DFT results

tetragonal ordered PbTe₀.₅S₀.₅ (P4/mmm) by PBE (remark: doubtful: the cell and its end members may not have kept one structure) → enthalpy of mixing ΔH_mix from the Fm3̄m end members PbS and PbTe 85.82 meV atom⁻¹